Q: What does r2SCAN give for hexagonal ErGaO3 (21-30)?
A: The surface energy γ is 1.12 J m⁻².

Q: What does r2SCAN give for monoclinic Cd2Te3O8 (space group C2/c, No. 15)?
A: The net magnetization is 0.00 μB/atom.

Q: What does r2SCAN give for orthorhombic Sc4ZrP5 (space group Immm, No. 71)?
A: The calculated electronic band gap is 0.00 eV.

Q: What does strained cells' stresses (r2SCAN) give for tetragonal CuZnAuSiTe4 (space group I-4, No. 82) (temperature: 600, bands: hse06, carriers: holes, doping: 19)?
A: The longitudinal modulus used as AMSET input is 89 GPa.

Q: What does r2SCAN+U give for rhombohedral MgFe2PdO6 (space group R3, No. 146) (gap: own, wavelength: 589, thickness: 200)?
A: The calculated energy of the absorption threshold above the fundamental gap is 0.01 eV, the calculated Kane energy E_P of the lowest direct interband transition is 0.17 eV, the index of refraction n for 589 nm light is 3.54 and the Δn(589 nm) is 0.411.

Q: What does r2SCAN give for tetragonal MgRuSn4 (space group I4/mcm, No. 140)?
A: The net magnetization is 0.00 μB/atom.

Q: What does r2SCAN+rVV10 give for cubic ZrTc2Zn (100) (space group Fm-3m, No. 225)?
A: The WF is 4.13 eV.

Q: What does an optimally tuned hybrid with spin-orbit coupling give for trigonal NaIrSe2 (space group P-3m1, No. 164)?
A: The calculated electronic band gap is 1.47 eV.

Q: What does r2SCAN+rVV10 give for cubic ZnNb4S8 (space group F-43m, No. 216)?
A: The density ρ is 4.62 g/cm³, the energy relative to competing phases is 38 meV atom⁻¹ and the atomization energy per atom is 5.30 eV/atom.

Task: estimate the r2SCAN result for rhombohedral MnNi4Al2Si (01-18) (space group R-3m, No. 166).
Answer: surface energy γ 1.60 J m⁻²

Task: estimate the r2SCAN result for tetragonal Mn5FeAs4 (space group P-4m2, No. 115).
Answer: net magnetization 0.00 μB/atom

Q: What does r2SCAN give for monoclinic Ti10O13N3 (space group Cm, No. 8)?
A: The density ρ is 4.34 g/cm³, the energy relative to competing phases is 45 meV atom⁻¹, the atomization energy per atom is 6.71 eV/atom and the N(E_F) is 0.20 per eV per atom.

Task: estimate the r2SCAN result for tetragonal Zr2N (space group P42/mnm, No. 136).
Answer: net magnetization 0.00 μB/atom

Q: What does r2SCAN with the gap of G₀W₀@r2SCAN, with independent particles give for LuAlO3 (space group Pnma) (gap: G0W0)?
A: The largest principal static electronic refractive index n(0) is 1.88 and the WDD single-effective-oscillator energy E_o is 13.5 eV.

Task: estimate the r2SCAN result for orthorhombic CdIn2GeN4 (space group Pnma, No. 62).
Answer: incompressibility 144 GPa

Q: What does r2SCAN+rVV10 give for trigonal WBSe3 (space group P3m1, No. 156) (temperature: 300)?
A: The phonon thermal conductivity along the c axis at room temperature from r2SCAN Boltzmann transport calculations is 0.82 W m⁻¹ K⁻¹.

Q: What does r2SCAN give for tetragonal HfCuSi (112) (space group I4/mmm, No. 139)?
A: The WF is 4.56 eV.

Task: estimate the r2SCAN result for cubic YRh4Cd (space group F-43m, No. 216).
Answer: volume per atom 16.9 Å³ per atom

Q: What does HSE06, with r2SCAN's spin-orbit correction give for In3AsP2 (space group Imm2) (wavelength: 670, thickness: 2000, diameter: 20, bias: 3, gap: HSE06, bands: semilocal)?
A: The calculated band gap energy E_g of the photodiode material is 0.93 eV.

Q: What does r2SCAN give for cubic Ni3ZnN (space group Pm-3m, No. 221)?
A: The electrical resistivity at 300 K is 58.8 μΩ cm.

Task: estimate the r2SCAN+rVV10 result for cubic La3Ag (space group Pm-3m, No. 221).
Answer: volume per atom 30.5 Å³ per atom

Task: estimate the r2SCAN+rVV10 result for trigonal Ag2Zr(PO4)2 (0001) (space group P-3, No. 147).
Answer: valence band maximum below the vacuum level 6.83 eV

Task: estimate the Boltzmann equation in PET-MAD, on a structure that the potential relaxed and DFT didn't result for cubic La2Sn2O7 (lanthanum stannate) (space group Fd-3m, No. 227) (temperature: 300).
Answer: average κ_L at room temperature (MLIP, BTE) 5.97 W m⁻¹ K⁻¹, MLIP-BTE lattice thermal conductivity κ_L in the best-conducting direction at room temperature 5.97 W m⁻¹ K⁻¹, smallest eigenvalue of κ_lat (ML potential, phonon BTE, T = 300 K) 5.97 W m⁻¹ K⁻¹, MLIP-based Boltzmann-transport lattice thermal conductivity anisotropy (highest/lowest direction) at room temperature 1.00, orientation-averaged phonon thermal conductivity at room temperature excluding phonon-isotope scattering (BTE with MLIP force constants) 5.99 W m⁻¹ K⁻¹ and average phonon broadening relative to mode frequency at room temperature from the BTE with a machine-learning force field 2.19 %

Q: What does r2SCAN give for trigonal Li2Zn2InGaP4 (space group P3m1, No. 156)?
A: The LTC in the direction of easiest heat flow at room temperature from the phonon Boltzmann equation at the r2SCAN level is 3.97 W m⁻¹ K⁻¹.